Task: estimate the DFT (r2SCAN) result for trigonal Mg2GeSeBrCl3 (P3m1).
Answer: shear modulus of elasticity 10 GPa and Young's modulus of elasticity 24 GPa

Task: estimate the DFT (r2SCAN) result for hexagonal CuTm6Sb2 (P-62m) (remark: 4f moments left out).
Answer: net magnetic moment μ 0.48 μB per atom

Task: estimate the r2SCAN+rVV10 result for rhombohedral Ag18Ba3Rb2 (R-3m).
Answer: enthalpy of formation -0.08 eV atom⁻¹

Task: estimate the r2SCAN+rVV10 result for a neutral tellurium vacancy (VTe) in monoclinic CdAg2SiTe2Se2 (C2) (in the tellurium-rich limit).
Answer: E_form 1.82 eV